Calculations on a NbMn2 Laves phase(0001) slab with r2SCAN yield a γ_surf of 2.60 J/m2. With r2SCAN, we obtain for the (131) surface of ThMnCo4 (Cmmm) a γ_surf of 1.87 J/m2.